near-interface O interstitial in the o-Hf₀.₅Zr₀.₅O₂(100)/a-SiO₂ stack, interface 1, 1.2 Å into a-SiO₂, charge +2: bonded to 1 O + 1 Si, charge -2: bonded to 1 Hf + 1 Si by DFT (r2SCAN) (remark: one site in one model; a metastable level in HSE06; the same calculation in HSE06 missed its lab check) => thermodynamic transition level (0/-1) with respect to the valence band maximum of orthorhombic Hf₀.₅Zr₀.₅O₂ 1.74 eV
O vacancy with added N near the interface of orthorhombic Hf₀.₅Zr₀.₅O₂(100) on amorphous Al₂O₃, 0.0 Å into the a-Al₂O₃ from interface 1 by HISS (remark: one site in one model; includes a wider rearrangement of the stack; the same calculation in HSE06 missed its lab check) => thermodynamic transition level (+4/+2) with respect to the valence band maximum of orthorhombic Hf₀.₅Zr₀.₅O₂ 2.19 eV